DFT-r2SCAN run on Hf4NbC5 in I4/m finished: N(EF) with SOC = 0.19 per eV per atom, cohesive energy with SOC = 7.86 eV per atom
DFT-r2SCAN run on LaRh2Pt intermetallic in R-3m finished: N(EF) with SOC = 0.51 per eV per atom, cohesive energy with SOC = 5.62 eV per atom
r2SCAN+rVV10 run on Ba2MgAu3Bi4 intermetallic in P-4m2 finished: N(EF) with SOC = 0.19 per eV per atom
DFT-r2SCAN run on La2YPt intermetallic in Pnma finished: N(EF) with SOC = 1.04 per eV per atom, cohesive energy with SOC = 4.92 eV per atom
DFT-r2SCAN run on W2N3 in Cm finished: N(EF) with SOC = 0.02 per eV per atom, cohesive energy with SOC = 6.45 eV per atom
r2SCAN+rVV10 run on NiIn6Bi2 in P-62m finished: N(EF) with SOC = 0.42 per eV per atom
DFT-r2SCAN run on lanthanum iridium antimonide (La5Ir2Sb) in I4/mcm finished: N(EF) with SOC = 0.76 per eV per atom
DFT-r2SCAN run on Mg4RuPtGe2 in P-6m2 finished: N(EF) with SOC = 0.21 per eV per atom
r2SCAN+rVV10 run on lanthanum bismuth selenide (La4BiSe3) in Pmmm finished: N(EF) with SOC = 0.57 per eV per atom
r2SCAN+rVV10 run on thallium protactinium plutonium sulfide (Tl2PaPuS4) in P2/m finished: N(EF) with SOC = 0.42 per eV per atom
r2SCAN+rVV10 run on Pd3IrTe8 in C2/m finished: N(EF) with SOC = 0.33 per eV per atom
DFT-r2SCAN run on hafnium zirconium indium nitride (Hf2ZrInN) in P4/mmm finished: N(EF) with SOC = 0.44 per eV per atom
DFT-r2SCAN run on calcium iridium antimonide (Ca4Ir7Sb6) in Im-3m finished: N(EF) with SOC = 0.38 per eV per atom
DFT-r2SCAN run on Hf2ZrRh intermetallic in P4/mmm finished: N(EF) with SOC = 0.86 per eV per atom, cohesive energy with SOC = 6.18 eV per atom
r2SCAN+rVV10 run on Ba2RuAuN in P4/mmm finished: N(EF) with SOC = 0.39 per eV per atom
DFT-r2SCAN run on La5Ga2Bi intermetallic in I4/mcm finished: N(EF) with SOC = 0.71 per eV per atom